DFT results

crystal & space group & method & result \\
\hline
MgPtGa$_{2}$ & Cmcm & r2SCAN & ħω_p 6.27 eV; root-mean-square Fermi velocity 8.85 ×10⁵ m/s; interconnect figure of merit ρλ 11.8 ×10⁻¹⁶ Ω m²; minimum plasma frequency 4.61 eV; max. plasma freq. 7.17 eV; electrical resistivity times electron mean free path (ρ·λ) for transport along the best axis 9.52 ×10⁻¹⁶ Ω m² \\
RuZn$_{3}$ & I4/mmm & r2SCAN & first-neighbor distance r(Ru–Zn) 2.59 Å; nearest-neighbour spacing d(Zn–Zn) 2.59 Å \\
Ti6VSb & Amm2 & r2SCAN & ħω_p 1.61 eV; root-mean-square Fermi velocity 1.42 ×10⁵ m/s; interconnect figure of merit ρλ 30.3 ×10⁻¹⁶ Ω m²; minimum plasma frequency 1.11 eV; max. plasma freq. 2.06 eV; electrical resistivity times electron mean free path (ρ·λ) for transport along the best axis 19.6 ×10⁻¹⁶ Ω m² \\
TaPd2Ag & P4/mmm & r2SCAN & ħω_p 5.87 eV; root-mean-square Fermi velocity 6.33 ×10⁵ m/s; interconnect figure of merit ρλ 9.73 ×10⁻¹⁶ Ω m²; minimum plasma frequency 5.56 eV; max. plasma freq. 6.02 eV; electrical resistivity times electron mean free path (ρ·λ) for transport along the best axis 8.94 ×10⁻¹⁶ Ω m² \\
Y$_{3}$Mg$_{3}$Zn$_{8}$ & Immm & r2SCAN & ħω_p 4.01 eV; root-mean-square Fermi velocity 4.90 ×10⁵ m/s; interconnect figure of merit ρλ 16.3 ×10⁻¹⁶ Ω m²; minimum plasma frequency 3.34 eV; max. plasma freq. 5.00 eV; electrical resistivity times electron mean free path (ρ·λ) for transport along the best axis 11.4 ×10⁻¹⁶ Ω m² \\
AuIn$_{8}$Bi$_{2}$ & C2/m & r2SCAN & imaginary dielectric function ε$_{2}$ (interband only) at 3 eV 11; imaginary dielectric function ε$_{2}$ (interband only) at 5 eV 2.8 \\
MgMn$_{5}$Cl$_{12}$ & C2/m & HSE06 & computed bandgap 4.6 eV \\
Sr$_{6}$MnIn(BO$_{3}$)$_{6}$ & P-1 & r2SCAN+U & electron effective mass along a direction 3° from [100] 15 m0 \\